Simulation summary

| crystal | symmetry | case | method | remark | result |
|---|---|---|---|---|---|
| RhH_ad → Rh_ad + H_ad on RhAl (110) (Al/Rh termination) | - | - | r²SCAN+rVV10//rev-vdW-DF2 | this method puts whole depositions too far uphill | reaction energy at infinite separation of the adsorbed species -0.03 eV |
| alpha-quartz silicon(IV) oxide | #154 | carbon–phosphorus defect pair (C_{O}–P_{Si}), charge 0, spin 1/2, about C1 symmetry, nucleus: O with 1 P at 1.57 Å and 1 Si at 1.64 Å, 2.65 Å from the atom with the most spin | DFT-HSE06 | - | ¹⁷O hyperfine coupling (Axx + Ayy + Azz)/3 -27.4 MHz; ¹⁷O dipolar hyperfine coupling T (A∥ = a_iso + 2T) -6.18 MHz; ¹⁷O quadrupole coupling constant -7.24 MHz; ηQ 0.26; Voronoi spin population of the atom 0.037 electrons; integrated s spin density inside the atomic PAW sphere 0.003 electrons |
| the reaction HCl* → Cl* + H* on Ir(111) precovered with 6.8 Cl per nm² | - | 1.03 nm² cell | rev-vdW-DF2 | this method missed its lab check on clean surfaces' barriers | reverse barrier height, Eb,rev, from products at infinite separation on the surface 0.91 eV |
| gas-phase reaction NiBr2 → NiBr + Br | - | - | ωB97M(2)//PBE0-D3(BJ) | - | BDE at 298 K 289.6 kJ mol⁻¹ |
| TS1 for Si–O bond cleavage in SiF3-OSi(OH)3 (SiO2 cluster model) by aqueous OH⁻ | - | 3 further explicit waters, etchant at 1 mol/L, associative path; at this point: Si-O forms and H transfer | ωB97M-V/SMD//B3LYP-D4 | the vibrations don't confirm a saddle | Wiberg bond order (WBO) of the silicon–oxygen bond to the leaving group 0.80; central Si atomic charge (IAO) 2.08 e; IAO partial charge of the leaving oxygen atom -1.02 e; Wiberg index of the developing Si···O bond 0.19 |
| ZrB2 (zirconium boride) | #191 | molybdenum impurity atoms dissolved, Δμi ≤ 0 and vacancy E_f ≥ 0 as the only bounds on the rich limits, no limits from other compounds | RPBE on r²SCAN geometries | the same calculation in r2SCAN missed its lab check; may not be converged with the cell's size; this route is in doubt | Q (V_Zr mechanism, equilibrium, Zr-rich, from the most stable site) 10.65 eV; equilibrium Ea for Zr-vacancy-assisted diffusion from the ground-state site, B-rich 7.66 eV |
| substitutional Nb on the Mo site next to Te vacancy in freestanding 2H-MoTe2 monolayer | - | - | DFT-HSE06 | not checked against measurements | binding energy Eb for neutral pair from neutral constituents (positive means attraction) 0.20 eV |
| gaseous IrI(CO) | - | name: carbonyliodoiridium | ωB97X-D3(BJ) | a ground state's spin is unsure | ZPVE 0.229 eV |
| oxygen vacancy in amorphous In–Ga–Zn–O (In:Ga:Zn = 1:3:6) | - | number of atoms: 154, sample index: 5 | DFT-HSE06 | a learned potential made the glass; not checked against measurements; the RPA puts such levels lower in energy | defect level +2/0 below EC (positive = below the CBM), with each charge state at its minimum-energy site 0.03 eV |
| gas-phase reaction WHCl3 → WCl2 + HCl | - | - | transition-state theory on ωB97M(2)//PBE0-D3(BJ) | not checked against measurements; the products need a change of spin | common logarithm of the unimolecular rate coefficient in the high-pressure limit (s⁻¹), 200 °C -19.1; common logarithm of the unimolecular rate coefficient in the high-pressure limit (s⁻¹), 300 °C -13.3; common logarithm of the unimolecular rate coefficient in the high-pressure limit (s⁻¹), 400 °C -9.2 |
| tetragonal (P42/nmc) HfO2:Gd with Gd at a cation-site fraction of 6.25% and compensating V_O at an O-site fraction of 1.56% | - | +3% biaxial strain relative to the polar phase's (111) plane, lowest-energy orientation for this phase, one Hf30Gd2O63 SQS cell | DFT-r2SCAN | the same calculation in r2SCAN+rVV10 missed its lab check; the tetragonal cell is distorted, and is tetragonal only on average | mean static dielectric constant at fixed strain 28.0; static κ normal to the film at fixed strain, fourfold axis about 55° off the film normal 23.7; lowest eigenvalue of the clamped static dielectric tensor 19.0; intermediate principal low-frequency dielectric constant at constant strain, ionic plus electronic 28.8; highest principal static relative permittivity at constant strain 36.3 |
| gas-phase bond fission H2O2 → 2 OH | - | parent molecule: hydrogen peroxide | B2GP-PLYP-D3(BJ)//ωB97X-D3(BJ) | not checked against measurements | 0 K bond dissociation energy 1.91 eV |